Crystal  System  Method  Density of states within about 0.2 eV of the Fermi energy [states/eV per atom]
Mo4Nb3W4  (100) slab, ≈14-Å-thick layer with the outermost W substituted by Al, indices in the ordered crystal's lattice basis  HISS  0.590